At the LDA level, the (111) cubic SrF₂ surface (16.6 Å film) (remark: doubtful: it includes the strain energy of another functional's geometry) shows a surface energy per unit area of 0.53 J/m^2. In experiments on it, the surface energy is 0.43 J/m² (single crystal, (111) face, cleavage). According to LDA, the (112̄0) YScAlN₃ surface [No. 156] (4.7 Å film) has a surface energy per unit area of 2.74 J/m^2. According to GGA-PBEsol, the (100) IrCoSi₂ surface [No. 4] (9.2 Å film) (remark: doubtful: it includes the strain energy of another functional's geometry) has a surface energy per unit area of 2.52 J/m^2. At the RPBE+D3 level, the (110) PbGe₅ surface [No. 12] (8.0 Å film) (remark: doubtful: it includes the strain energy of another functional's geometry) shows a surface energy per unit area of 0.70 J/m^2. According to GGA-PBEsol, the (101̄0) InAlO₃ surface [No. 194] (11.3 Å film) has a surface energy per unit area of 1.08 J/m^2. At the LDA level, the (100) surface plane of stishovite (SiO₂) (6.4 Å film) shows a surface energy per unit area of 1.74 J/m^2. Measurements on SiO2 (amorphous, fused silica) find a mean surface energy of 0.3 J/m² (approximate, solid-vapour). At the r²SCAN level, the (110) rock salt PbTe surface (9.3 Å film) (remark: doubtful: it includes the strain energy of another functional's geometry) shows a surface energy per unit area of 0.28 J/m^2. According to GGA-PBE, the (001) ordered Ge₀.₅Si₀.₅O₂ surface [No. 14] (7.0 Å film) (remark: doubtful: it includes the strain energy of another functional's geometry) has a surface energy per unit area of 1.41 J/m^2. At the GGA-PBEsol level, the (100) Ag₃Cd surface [No. 58] (7.5 Å film) shows a surface energy per unit area of 0.99 J/m^2. At the MACE-MPA-0 (machine-learned potential) level, the (101) La₂Pd₂Cd surface [No. 127] (5.3 Å film) shows a surface energy per unit area of 0.88 J/m^2. At the r²SCAN level, the (001) fcc Pd surface (11.7 Å film) shows a surface energy per unit area of 1.77 J/m^2. Experimentally, Pd (fcc, Fm-3m) has a mean surface energy of 2.1 J/m². At the PW91 level, the (10-10) surface of wurtzite MgTe [P63mc] (16.0 Å film) (remark: doubtful: it includes the strain energy of another functional's geometry) shows a surface energy per unit area of 0.29 J/m^2. According to GGA-PBEsol, the (112̄0) ordered Hg₀.₅Zn₀.₅Se₀.₅Te₀.₅ surface [No. 156] (6.5 Å film) has a surface energy per unit area of 0.23 J/m^2. According to GGA-PBE, the (010) Nb₂O₅ surface [No. 59] (6.4 Å film) (remark: doubtful: it includes the strain energy of another functional's geometry) has a surface energy per unit area of 0.52 J/m^2. At the MACE-MPA-0 (machine-learned potential) level, the (110) ordered Sc₀.₅Ga₀.₂₅Al₀.₂₅N surface [No. 123] (4.3 Å film) shows a surface energy per unit area of 0.89 J/m^2. At the GGA-PBEsol level, the (001) SnOS surface [No. 198] (11.5 Å film) shows a surface energy per unit area of 0.73 J/m^2.